Calculated properties

With r²SCAN, we obtain for γ-VH2 in Fm-3m, No. 225 (biaxially strained by -0.5% in the (001) plane) a resistivity times mean free path, ρλ (in the basal plane) of 7.182 10⁻¹⁶ Ω m², a resistivity times mean free path, ρλ (along c) of 6.852 10⁻¹⁶ Ω m², an energy relative to the unstrained cell of 0.328 meV/atom and a mean in-plane stress, positive in tension of -1.732 GPa.